Computed values

(111) SrF2 surface, reaction SrBr* + F* → Sr vacancy + SrFBr(g) at a top Sr atom (originally bonded to 7 F), 1.29 nm² cell by rev-vdW-DF2//r²SCAN+rVV10 (remark: not checked against measurements) → desorption energy of the etch product 6.08 eV